DFT results

## rhombohedral ordered Ga0.8Al0.2As0.4Sb0.6 (space group R3m)
PET-OMat-S (machine-learned potential) results
bulk modulus: 49 GPa

## Al2TeSe (space group R3m)
optB88-vdW results
volume: 28.6 Å³/atom